the gas-phase dissociative electron attachment e⁻ + Ir(MeCp)(C2H4)2 → Ir(C2H4)2⁻ + MeCp
functional: B2GP-PLYP-D3(BJ)//ωB97X-D3(BJ)
remark: not checked against measurements
reaction threshold energy from thermochemistry at 0 K: 3.11 eV

process SiOCl(OH)(g) + e⁻ → SiO(OH)(g) + Cl⁺(g) + 2e⁻
functional: ωB97M-V//ωB97X-D3(BJ)
remark: not checked against measurements
reaction threshold energy from thermochemistry at 0 K: 17.51 eV

dissociative electron attachment to gas-phase IrF2 yielding IrF⁻ + F
functional: B2GP-PLYP-D3(BJ)//ωB97X-D3(BJ)
remark: not checked against measurements
reaction threshold energy from thermochemistry at 0 K: 3.07 eV

gas-phase dissociative electron attachment e⁻ + BMe(OH) → B(OH) + CH3⁻
functional: B2GP-PLYP-D3(BJ)//ωB97X-D3(BJ)
remark: not checked against measurements
reaction threshold energy from thermochemistry at 0 K: 2.45 eV